Computed values

| formula | symmetry | system | functional | result |
|---|---|---|---|---|
| rhombohedral Mg2 Se1 Te1 | R3m | (0001) biaxial strain, ε_∥ = -3.6%, ε_⊥ = 0 | HSE12 | calculated band gap E_g 2.93 eV |
| tetragonal Hg4 Mg1 Se5 | I-4 | - | MACE-MPA-0 (machine-learned potential) | average volume per atom 30.3 Å3/atom |
| tetragonal cobalt disilicide (CoSi2) | I4/mcm | pressure: 1.5 GPa | LDA | DOS within ~0.2 eV of E_F 0.339 states/eV per atom |
| rhombohedral Al2 Mg1 O6 Ti1 | R3 | - | G0W0+BSE | exciton binding energy (lowest direct state) 1.280 eV; E_opt (first bright exciton) 5.372 eV; refractive index at 589 nm including excitonic effects 1.939 |